TiCl2I (Cmcm) was studied in HSE06+D3(BJ) (remark: doubtful: the cell's symmetry or starting geometry may have kept it from a lower structure), where its maximum atom-resolved spin moment equals 0.216 Bohr magnetons.
Within PBEsol, O$_7$SrV$_3$ (#59) is found to have a maximum atom-resolved spin moment of 0.736 Bohr magnetons.
AgCu$_2$MnSe$_4$ (#121) was studied in HSE06, where its maximum atom-resolved spin moment equals 4.064 Bohr magnetons.
Within HISS, a (001) slab of cubic GaSe$_8$V$_4$ (10.0-Å-thick slab) (remark: doubtful: the cells may differ in a second way, such as a distortion that only some of them made, so their differences needn't come from the stated change) is found to have a maximum atom-resolved spin moment of 2.015 Bohr magnetons.
Within r2SCAN, the (001) surface of KMnCl3 (P21/m) (8.0 Å film) (remark: not the ground state) is found to have a maximum atom-resolved spin moment of 4.427 Bohr magnetons.
Within PBEsol+SOC, gadolinium disulfide (#14) is found to have a maximum atom-resolved spin moment of 6.727 Bohr magnetons and a largest single-atom μ$_{orb}$ (magnitude) of 0.038 Bohr magnetons.
Li$_3$O$_4$Ru (#13) was studied in PBEsol, where its maximum atom-resolved spin moment equals 1.419 Bohr magnetons.
Within r²SCAN-L, Cs2CaMnF6 (Fm-3m) is found to have a maximum atom-resolved spin moment of 4.609 Bohr magnetons.